Compound & Space group & Case & Functional & Remark & Result \\
\hline
yttrium palladium antimonide (YPd$_{2}$Sb) & P6$_{3}$/mmc, No. 194 & (11$\bar{2}$0) surface plane, 11.3 Å film & SevenNet-0 (machine-learned potential) & - & surface formation energy 0.9 J/m² \\
CoAgCu intermetallic & C2/m, No. 12 & - & MACE-MPA-0 (machine-learned potential) & - & E$_{form}$ 0.2 eV per atom \\
Nb$_{2}$IrPd intermetallic & P4/mmm, No. 123 & (110) surface plane, 6.0 Å film & DFT (LDA) & doubtful: it includes the strain energy of another functional's geometry & surface formation energy 2.9 J/m² \\
scandium bismuth telluride (Sc$_{5}$BiTe$_{4}$) & Immm, No. 71 & - & DFT-PBEsol & without LO-TO splitting & maximum zone-center phonon frequency (no LO-TO splitting) 219 1/cm \\
Sr$_{2}$Pt$_{4}$Zn$_{3}$Al intermetallic & P$\bar{4}$m2, No. 115 & neutral Zn-on-Pt antisite (site 1 of 3), 40-atom cell & AM05 & - & electronic DOS in a window of about ±0.4 eV centered on the Fermi energy 0.389 states/eV per atom \\
calcium iridium boride (CaIr$_{2}$B$_{2}$) & Fddd, No. 70 & (010) surface plane, 4.6 Å film & DFT-HSE06 & doubtful & electronic DOS in a window of about ±0.2 eV centered on the Fermi energy 0.259 states/eV per atom \\
strontium hafnium nitride (SrHf$_{3}$N$_{4}$) & P6$_{3}$/mmc, No. 194 & - & DFT-HSE06 & - & electronic DOS in a window of about ±0.4 eV centered on the Fermi energy 0.211 states/eV per atom \\
zirconium titanium molybdenum nitride (ZrTi$_{2}$MoN$_{2}$) & P2/m, No. 10 & C substitutional on N (next to 4 Ti and 2 Zr), 1 in 8 & HSEsol & - & electronic DOS in a window of about ±0.4 eV centered on the Fermi energy 0.314 states/eV per atom \\